MnP-type nickel germanide, dilute Ba impurity | r2SCAN (remark: it replaces Ge) | heat of solution ΔH_sol at the solubility limit: 4.09 eV | volume change of the host lattice: 21.7 Å³ per solute atom